First-principles data

| Compound | Symmetry | Case | Functional | Result |
|---|---|---|---|---|
| WMo | Cmmm | (100) surface, 7.9 Å film | PBEsol | surface energy σ 4.03 J m-2 |
| GeSiC2 | P-6m2 | - | rVV10 | atomic volume 15.7 A^3/atom |